Calculated properties

La2AlSb4 (space group P-4m2), (102) surface / r2SCAN+rVV10 / specific surface energy 0.84 J/m²
A15 Ti₃Pt / DFT-r2SCAN (remark: the magnetic order is undecided) / largest atomic magnetic moment 0.42 Bohr magnetons / magnetization 0.09 T / unsigned degree of spin polarisation at E_F 3 % / lowest energy among non-FM spin configurations, referenced to FM -8 meV per magnetic atom
triclinic In₃Al₈BiP₁₂ (space group P1), carriers: holes / HSE06 with spin-orbit coupling where it matters, averaged at 300 K, over all directions / average hole effective mass (HSE06) 0.57 mₑ
ThSbTe (space group P4/nmm) / DFT-r2SCAN / theoretical bandgap 0.00 eV
orthorhombic SrSnO₂ (space group Pmmn) / DFT-HSE06 / theoretical minimum direct energy gap 1.91 eV
orthorhombic Er₂Au (space group Pnma) / DFT-r2SCAN / average volume per atom 25.1 Å3/atom
ZnAlON (space group Pca21) / DFT-r2SCAN / shear modulus G 82 GPa / Young's modulus 213 GPa
tetragonal Co₂TiSn (space group P4/mmm), (111) facet / DFT-r2SCAN / work function Φ 4.07 eV